We ran transition-state theory with Eckart tunneling on r²SCAN-D4//ωB97X-D3(BJ) on the gas-phase reaction Hf(CH3O)3Cp + SiH3NHSiH3 → Hf(N(SiH3)2)(CH3O)2Cp + CH3OH (second reactant: a molecular model of an imide bridge; surface modeled: silicon nitride) (remark: not checked against measurements) and found that its decadic logarithm of the reaction rate constant in cm³ per molecule per second at 100 °C in the high-pressure limit is -19.6, its decadic logarithm of the reaction rate constant in cm³ per molecule per second at 200 °C in the high-pressure limit is -18.9, its decadic logarithm of the reaction rate constant in cm³ per molecule per second at 300 °C in the high-pressure limit is -18.4 and its decadic logarithm of the reaction rate constant in cm³ per molecule per second at 400 °C in the high-pressure limit is -18.0.